Cu24Ti3Mo4TcSe32 (I-42m, no. 121) by DFT (r2SCAN) → density 5.50 g/cm³, energy above competing phases 10 meV/atom, cohesive energy 3.88 eV/atom, states at Fermi level 0.26 per eV per atom